Simulation summary

## Au₂AgIn [I-4m2, No. 119]
r2SCAN results
density of states within about 0.2 eV of the Fermi energy: 0.278 states/eV per atom
Fermi-surface average of vF: 11.54 10⁵ m/s

## InSn₃ [P6₃/mmc, No. 194], (0001) face, 8.2 Å thick layer
optPBE-vdW results
remark: doubtful
density of states within about 0.2 eV of the Fermi energy: 0.754 states/eV per atom

## CsCl-type LaTl [Pm-3m]
mBEEF results
density of states within about 0.2 eV of the Fermi energy: 0.787 states/eV per atom
Fermi-surface average of vF: 3.556 10⁵ m/s

## RhIn₂ [Fm-3m, No. 225], (111) face, 10.9 Å thick layer
WC+SOC results
density of states within about 0.2 eV of the Fermi energy: 0.567 states/eV per atom

## YScPt₂ [Fm-3m, No. 225]
HSE06 results
density of states within about 0.2 eV of the Fermi energy: 0.464 states/eV per atom
Fermi-surface average of vF: 9.104 10⁵ m/s

## Y6AsN2S2 [C2/m], (110) surface, 5.3 Å film
r2SCAN results
density of states within about 0.2 eV of the Fermi energy: 0.810 states/eV per atom

## Pt₄PdZn₅ [P4/mmm, No. 123], (110) face, 6.0 Å thick layer
LDA results
remark: doubtful
density of states within about 0.2 eV of the Fermi energy: 0.302 states/eV per atom

## MgGa2 [I4/mmm], (110) surface, 4.3 Å film
HSE06 results
remark: doubtful
density of states within about 0.2 eV of the Fermi energy: 0.430 states/eV per atom

## HfPd2P2 [P-3m1], (11-20) surface, 7.8 Å film
r²SCAN-L results
density of states within about 0.2 eV of the Fermi energy: 0.570 states/eV per atom

## AgBrCl [Cm, No. 8], 2D slab, thickness of 3 layers
mBEEF results
density of states within about 0.2 eV of the Fermi energy: 0.827 states/eV per atom

## MoCo5 [P-62m]
PBEsol results
density of states within about 0.2 eV of the Fermi energy: 1.067 states/eV per atom
electron spin polarization in an energy window around EF: -16.61 %
modulus of rigidity (Hill average): 131.2 GPa
Young's modulus E in the Hill approximation: 338.7 GPa
elastic modulus C11: 443.9 GPa
elastic modulus C12: 194.3 GPa

## MgCuS₂ [P3m1, No. 156], (11-20) face, 3.8 Å thick layer
PBEsol results
density of states within about 0.2 eV of the Fermi energy: 0.744 states/eV per atom